First-principles data

| Formula | Space group | System | Functional | Result |
|---|---|---|---|---|
| B1 AgCl | - | biaxial ε_∥ = +3%, (110) plane | GGA-PBE | elastic strain energy 3.883 meV per atom; ⟨σ_∥⟩ (tension positive) 1.009 GPa |
| Mo3WS3Se5 | No. 156 | [0001]–[1-100] shear strain: +3% | PET-MAD-S 1.6+D3(BJ) (machine-learned potential) | elastic strain energy 0.480 meV per atom; stress in shear 0.003 GPa |
| ordered Cd0.5Zn0.5O | No. 160 | biaxial ε_∥ = -1%, (11-20) plane | GGA-PBE | elastic strain energy 1.521 meV per atom; ⟨σ_∥⟩ (tension positive) -1.528 GPa |
| Y2InGaO6 | P-6m2 | +1% uniaxial strain along [11-20] | MACE-MPA-0 (machine-learned potential) | elastic strain energy 0.584 meV per atom; uniaxial stress (tension positive) 1.361 GPa |
| MgYAuPb | F-43m | +2% biaxial strain in the (001) plane | SevenNet-0 (machine-learned potential) | elastic strain energy 1.245 meV per atom; ⟨σ_∥⟩ (tension positive) 0.527 GPa |
| Zn5CdS6 | No. 8 | +2.4% equibiaxial strain in (100), other strain components zero | PET-OMat-S (machine-learned potential) | elastic strain energy 10.97 meV per atom; ⟨σ_∥⟩ (tension positive) 3.294 GPa |
| Sn3Sr2BaO6 | No. 5 | -3.6% equibiaxial strain in (001), other strain components zero | r²SCAN | elastic strain energy 23.31 meV per atom; ⟨σ_∥⟩ (tension positive) -6.560 GPa |
| RuO2 | P42/mnm | +1.2% biaxial strain in the (001) plane | GFN1-xTB (tight binding) | elastic strain energy 3.484 meV per atom; ⟨σ_∥⟩ (tension positive) 3.243 GPa |